DFT results

As on Ga's site next to interstitial H in zinc-blende GaAs [F-43m] (charge -1, atom: As with 1 H at 1.57 Å and 4 As at 2.57 to 2.96 Å, part of the defect) was studied in PBEsol ΔSCF on r2SCAN geometries (remark: such values missed their lab check; one k-point can split like atoms by about 0.3 eV; less sure, as charge may have moved towards the hole), where its As 3d core-level binding energy shift from the defect-free crystal equals 0.05 eV.